formula, system, theory, remark, log10 of the forward rate constant in s⁻¹ (200 °C), log10 of the forward rate constant in s⁻¹ (300 °C), log10 of the forward rate constant in s⁻¹ (400 °C), "log10 of the backward rate constant in s⁻¹ (300 °C, per site at unit coverages)"
HCOOH* → COOH* + H* on Mo(110) precovered with 10.7 O/nm², lateral cell area: 1.12 nm², harmonic transition-state theory on RPBE//rev-vdW-DF2, "the layer rearranges into a lower form than its reference; the layer has a lower arrangement that the search missed; the barrier may be far too high, as the path may not begin at the reactant's lowest pose; counts from the reactant's rearranged layer; the top may be too high, as its layer is in a higher form than the reactant's", 5.2, 6.5, 7.4, 0.4